Calculated properties

At the HISS level, a Pb_Ti center in TiAl3N4 in I4/mmm (dopant: Pb, 20%) shows a density of states N(E) averaged over approximately EF ± 0.4 eV of 0.117 states/eV per atom.
According to r2SCAN+D3(BJ), a Sc_Cu center in CuSiO3 (copper(II) metasilicate) in Pmma (dopant: Sc, 25%) (remark: not the ground state; doubtful) has a net spin magnetisation per cell of 2 μ_B.
At the r²SCAN level, the (11-20) facet of ScZrCu4Ga2 in P-6m2 (8.3 Å thick film) shows a surface energy σ of 1.81 J m⁻².
According to HSE, a neutral Mn_Ac center in Ac2ZnMnO6 in C2/m (30-atom host supercell, chemical potentials taken from the elemental phases) (remark: doubtful: it includes the strain energy of another functional's geometry) has a defect formation enthalpy ΔHf of 6.12 eV.
According to r2SCAN+SOC, the (1 1 0) facet of Ir3Rh2 in I4/mmm (3.8 Å thick film) (remark: doubtful: it includes the strain energy of another functional's geometry) has a surface energy σ of 2.92 J m⁻².
According to HSE, SrPt2GaAl in I-4m2 (remark: doubtful: it includes the strain energy of another functional's geometry) has an E_form of -0.99 eV atom⁻¹.
At the r2SCAN+D3(BJ) level, a neutral Te_i center in Hf5Se7Te3 in Cm (supercell of 30 atoms) shows a maximum atomic displacement in the host lattice of 1.406 Å.
At the HSE level, the (11-20) facet of HgZn4STe4 in R3m (8.5 Å thick film) shows a surface energy σ of 0.15 J m⁻².
According to HSE, LaRhNiSnSb in Cmme has a density of states N(E) averaged over approximately EF ± 0.4 eV of 0.430 states/eV per atom.
At the TM level, LaPbO in P4/nmm shows an average volume per atom of 23.7 Å³/atom.
At the r²SCAN level, a neutral V_Al center (14-fold site) in Ru2PtAl3 in Cmmm (supercell of 24 atoms) shows a mean radial shift ⟨Δr⟩ of the defect's first neighbours (negative if inward) of -0.014 Å and a maximum atomic displacement in the host lattice of 0.049 Å.
At the GGA-PBEsol level, a (100) film of Lu2Ni2In (about 7 Å thick, with Y for the outermost Lu) shows an average distance from each atom to its closest neighbor of 2.583 Å, a vertical height h between the lowest and highest atoms of 6.039 Å and a nearest-neighbour distance from a substitution site to the rest of the slab of 2.659 Å.